Calculated properties

r2SCAN meta-GGA run on nickel monoaluminide (Pm-3m), in tension along [221], other stresses relaxed (remark: past the first instability in r2SCAN) finished: length of the most stretched Ni–Al bond at 10% tensile strain = 2.689 angstrom, length of the most stretched Ni–Al bond at 12.5% tensile strain = 2.746 angstrom, length of the most stretched Ni–Al bond at 15% tensile strain = 2.805 angstrom, length of the most stretched Ni–Al bond at 17.5% tensile strain = 2.864 angstrom, length of the most stretched Ni–Al bond at 20% tensile strain = 2.926 angstrom, length of the most stretched Ni–Al bond at 22.5% tensile strain = 2.988 angstrom